DFT results

Compound  Symmetry  Theory  Minimum optical phonon frequency ω_min at the Γ point (imaginary modes negative) [cm-1]  Lattice thermal conductivity at 300 K, averaged over x, y and z [W/(m·K)]  κ_L (⊥ c, 300 K) [W/(m·K)]  κ_l,avg (300 K, no isotope scattering) [W/(m·K)]
Cd4STe3  R3m  DFT (r2SCAN)  23.87  3.492  3.645  3.529